Simulation summary

With DFT (r2SCAN), we obtain for an O atom (bonded to 3 In and 1 Ga; 1.80 Å from the defect) at interstitial H (charge +1; as a hydroxyl; nearest metals Ga at 2.5 Å, In at 2.6 Å, In at 2.7 Å, In at 2.8 Å and In at 2.8 Å) in amorphous In-Ga-Zn-O (In:Ga:Zn = 3:2:1) (remark: not checked against measurements; a learned potential made the glass; without the cell's charged background, about 0.2 eV higher per unit of positive charge; with the core hole its sign may differ) a ΔEB(O 1s, initial state) with respect to the pristine-film O average of 0.19 eV and an initial-state oxygen 1s core-electron binding energy minus that of the same atom without the defect of 0.42 eV.
With DFT (r2SCAN), we obtain for an O atom (bonded to 2 In and 2 Zn; 3.82 Å from the defect) at interstitial H (charge +1; as a hydroxyl; nearest metals Ga at 2.4 Å, Ga at 2.5 Å, Ga at 2.5 Å, Zn at 2.6 Å and In at 3.1 Å) in amorphous In-Ga-Zn-O (In:Ga:Zn = 1:3:2) (remark: such values missed their lab check; a learned potential made the glass) a C_Q(¹⁷O) of -2.13 MHz and a quadrupolar asymmetry parameter ηQ of 0.40.
With optB86b-vdW on r2SCAN geometries, we obtain for interstitial Sb in TiN [Fm-3m] (remark: not checked against measurements; it pushes an atom of N off its site) an E_sol(Sb) vs. bulk Sb of 14.14 eV.
Calculations on Ti2AlN [P63/mmc] (Mn+1AXn (MAX) phase, pulled along [10-10], remaining stress components fully relaxed) with DFT (PBEsol) (remark: not checked against measurements) yield an engineering tensile strain at peak stress of 22.5 %.
With DFT (r2SCAN), we obtain for an O atom (bonded to 2 Ga and 1 Zn; 3.58 Å from the defect) at an O vacancy (charge +2; the missing O was bonded to 2 Ga and 1 Zn; nearest metals Zn at 2.6 Å, Zn at 3.0 Å, Ga at 3.1 Å, Ga at 3.2 Å and Ga at 3.6 Å) in amorphous Ga-Zn oxide (Ga:Zn = 2:1) (remark: such values missed their lab check; a learned potential made the glass) a C_Q(¹⁷O) of 5.71 MHz and a quadrupolar asymmetry parameter ηQ of 0.08.
With DD-RSH-CAM, we obtain for the Nb_Sn defect in α-tin monoxide (remark: an unsure finite-size correction; this method missed its lab check on levels) a ZPL energy for hole capture by the +1 charge state of 0.32 eV.
Calculations on the Au_C defect in carbon (C) [Fd-3m] (charge -2, spin 1/2, about Cs symmetry, nucleus: C with 4 C at 1.52 to 1.55 Å, 2.32 Å from the atom with the most spin) with r2SCAN on HSE06 geometries yield a spin density integrated over the atom's Voronoi cell of 0.024 electrons.
With r2SCAN+rVV10, we obtain for a single cobalt adatom on Ta(110) whose surface layer is a quarter Ni (remark: not checked against measurements; the adatom is metastable, as it's lower once it enters or rearranges the surface; it may sink or react before it hops; the adatom is partly embedded, or the surface buckles under it; functionals disagree on its spin; the slab's magnetism may be an artefact; the added element's arrangement is assumed) a lowest-barrier direction's hop activation energy of 0.965 eV and an activation barrier for atomic exchange between the adatom and the surface layer of 0.270 eV.
With r2SCAN molecular dynamics, we obtain for one impact of a neutral 35 eV Ar atom on rearranged amorphous SiO2 with F (incident along the normal, aimed at a point 0.1 Å from the highest atom, which is F, on a line that passes 0.10 Å from F 0.8 Å above the top and 1.02 Å from Si 0.4 Å below the top, slab at 0 K, depths below the host's highest atom, negative above it) (remark: one trajectory, not a mean; a learned potential made the glass) an instantaneous separation r between the projectile and its nearest neighbour at 55.7 fs of 3.07 Å, an instantaneous separation r between the projectile and its nearest neighbour at 81.7 fs of 3.05 Å, an instantaneous separation r between the projectile and its nearest neighbour at 230.4 fs of 2.88 Å, an instantaneous separation r between the projectile and its nearest neighbour at 402.4 fs of 2.77 Å, an instantaneous separation r between the projectile and its nearest neighbour at 588.4 fs of 3.25 Å and an instantaneous separation r between the projectile and its nearest neighbour at 831.4 fs of 3.36 Å.
With LAK on r2SCAN geometries, we obtain for an O atom (bonded to 1 In, 1 Ga and 1 Zn; 3.83 Å from the defect) at an O vacancy holding two H (charge +2; as one H on metal and a hydroxyl; the missing O was bonded to 2 In and 1 Ga; nearest metals Ga at 1.7 Å, In at 2.3 Å, In at 2.9 Å, In at 3.3 Å and Zn at 3.4 Å) in amorphous In-Ga-Zn-O (In:Ga:Zn = 3:1:1) (remark: such values missed their lab check; a learned potential made the glass; includes a lasting rearrangement of the glass) a C_Q(¹⁷O) of 4.87 MHz.
With B3LYP-D4/C-PCM, we obtain for the second TS of Si-O bond breaking in the low-k organosilicate model cluster Si(CH3)(OH)2-OSiH3 by HF2⁻ in aqueous solution (4 further explicit waters, etchant at 1 mol/L, associative path; at this point: Si-O breaks and H transfer) an interatomic distance r(Si-O) for the bond to the departing group of 1.941 Å and a magnitude of the imaginary wavenumber of 617 cm^-1.
Calculations on the gas-phase dissociation SeCl(NEt2) → Se(NEt2) + Cl with r2SCAN-D4//ωB97X-D3(BJ) (remark: not checked against measurements) yield an energy required to break the bond at T = 0 K of 2.56 eV.
Calculations on an O atom (neighbours Zn at 2.07 Å (which has 3 O), Zn at 2.07 Å (4 O), Zn at 2.11 Å (5 O), Zn at 2.13 Å (5 O), Zn at 2.32 Å (5 O); 2.67 Å from the defect) at an O vacancy (charge 0; the missing O was bonded to 4 Zn; nearest metals Zn at 1.4 Å, Zn at 1.6 Å, Zn at 1.7 Å, Zn at 2.3 Å and Zn at 3.1 Å) in amorphous In-Zn oxide (In:Zn = 1:2) with LAK on r2SCAN geometries (remark: such values missed their lab check; a learned potential made the glass) yield a C_Q(¹⁷O) of -2.15 MHz and a quadrupolar asymmetry parameter ηQ of 0.71.
Calculations on Zn on Ga's site with added H near the interface of Si3N4 on the polar faces of GaN (3.5 Å into the GaN from interface 1, the Ga face, (0001), of GaN against Si3N4) with DFT (r2SCAN) (remark: one site in one model; its depth differs with its charge; this method missed its lab check) yield a relaxed N-H bond length, charge 0 of 1.024 Å, a harmonic N-H bond-stretching frequency, q = 0 of 3376 cm^-1, an anharmonic ν̃(N–H) stretch, charge state 0 of 3217 cm^-1, a harmonic N-D bond-stretching wavenumber, charge state q = 0 of 2467 cm^-1 and an anharmonic N-D stretching frequency, charge state 0 of 2382 cm^-1.
With LAK on r2SCAN geometries, we obtain for an O atom (bonded to 2 Ga and 1 Zn at 1.83 to 1.98 Å) in amorphous In-Ga-Zn-O (In:Ga:Zn = 1:4:1) (non-defective cell, melt-quench realization 8) (remark: such values missed their lab check; a learned potential made the glass) a C_Q(¹⁷O) of 5.13 MHz.
Calculations on gaseous BCl2(OH2) (name: aquadichloroboron) with binary-encounter-Bethe (BEB) theory on G0W0 levels//ωB97X-D3(BJ) (remark: not checked against measurements) yield a σ_ion (total, electron impact, 8 eV) of 0.0694 Å², a σ_ion (total, electron impact, 10 eV) of 0.352 Å², a σ_ion (total, electron impact, 12 eV) of 0.702 Å², a σ_ion (total, electron impact, 15 eV) of 2.18 Å², a σ_ion (total, electron impact, 20 eV) of 4.78 Å² and a σ_ion (total, electron impact, 30 eV) of 8.35 Å².